Within Stillinger-Weber (force field), ordered Cd$_{0.5}$Hg$_{0.5}$Te$_{0.5}$S$_{0.5}$ [Cc] is found to have a mixing energy relative to CdHgS$_2$ and CdHgTe$_2$ in the I$\bar{4}$2d structure of 18.66 meV/atom.
Within PBEsol, ordered Cd$_{0.5}$Hg$_{0.5}$Te$_{0.125}$S$_{0.875}$ [P1] is found to have a mixing energy relative to CdHgS$_2$ and CdHgTe$_2$ in the I$\bar{4}$2d structure of 13.83 meV/atom.